Simulation summary

| compound | space group | case | experiment | functional | remark | result |
|---|---|---|---|---|---|---|
| HfSnTeSSe2 | - | sheet | - | LDA | doubtful: it includes the strain energy of another functional's geometry | energy of mixing from HfSnS2Se2 and HfSnTe2Se2 as such sheets 7.717 meV/atom |
| wurtzite gallium monoarsenide | P6<sub>3</sub>mc | (10-10) face, 6.9 Å thin film | GaAs (zinc-blende, F-43m): surface energy = 0.86 J/m² ((110) face) | PBEsol | - | surface energy 0.57 J/m² |
| monoclinic scandium orthoaluminate | C2/m | (0 0 1) face, 11.5 Å thin film | - | PBEsol | - | electron affinity 3.23 eV |
| rhombohedral Al<sub>2</sub>MgS<sub>2</sub>Se<sub>2</sub> | R-3m | with -2.4% equibiaxial strain parallel to (0001) in the ordered crystal's frame | - | PBE+D3(BJ) | - | lattice constant a 3.694 Å; lattice constant c 37.81 Å |
| tetragonal Zn<sub>2</sub>Mg<sub>3</sub>O<sub>5</sub> | I4/mmm | - | - | PBE | doubtful: it includes the strain energy of another functional's geometry | formation energy -2.15 eV per atom |
| tetragonal Ti<sub>5</sub>Te<sub>4</sub> | I4/m | (0 0 1) face, 3.7 Å thin film | - | optB88-vdW | doubtful: the gap is so narrow that the bands may be crossed or inverted | computed band gap 0.13 eV |
| orthorhombic SnSiO<sub>4</sub> | Pnc2 | - | - | rigid-ion Morse (force field) | - | bulk modulus 176 GPa |
| cubic RbCsGeF<sub>6</sub> | F-43m | (1 1 0) face, 12.7 Å thin film | - | PBE | - | electron affinity 2.28 eV |
| cubic ReBaO<sub>3</sub> | Pm-3m | - | - | PBE | - | density of states within about 0.4 eV of the Fermi level 0.577 states/eV per atom |
| SiGe | P3m1 | (11-20) surface, 4.0 Å film, hydrogen-capped | - | PET-MAD-S 1.6 (machine-learned potential) | - | surface energy relative to the bulk and H2 molecules 0.313 J/m² |
| orthorhombic Sn<sub>3</sub>PbO<sub>4</sub> | Amm2 | - | - | PBE+D3(BJ) | - | volume 18.0 Å³ per atom |
| hexagonal WTaTe<sub>4</sub> | P-6m2 | point defect Ta<sub>W</sub><sup>×</sup>, 24-atom cell, chemical potentials of the pure elements | - | r2SCAN+rVV10 | doubtful: it includes the strain energy of another functional's geometry | formation energy -0.91 eV |
| monoclinic SnHfS<sub>2</sub>Se<sub>2</sub> | Pm | - | - | PET-OMat-S+D3(BJ) (machine-learned potential) | without LO-TO splitting | highest zone-center phonon frequency 301 cm⁻¹ |
| rhombohedral SnGeSTe | R3m | (11-20) face, 8.2 Å thin film | - | PBE | - | ionization potential 4.63 eV |
| hafnium(IV) carbide | - | (110) surface slab, ~10 Å thick | - | PBE | - | work function 3.53 eV |
| monoclinic Ge<sub>3</sub>SiO<sub>8</sub> | C2/m | - | - | r2SCAN | - | computed widest gap near the Fermi level 2.994 eV; computed gap between filled and empty levels 2.994 eV |